DFT results

Q: What does DFT (r2SCAN) give for NaZrRuH6 (space group F-43m)?
A: The cell volume per atom is 8.6 Å³ per atom.